First-principles data

crystal	space group	theory	avg. Bader charge (Ag) [e]	avg. Bader charge (Mg) [e]	avg. Bader charge (I) [e]
Ag2Mg3I8	C2/m	r²SCAN+rVV10	0.31	1.68	-0.71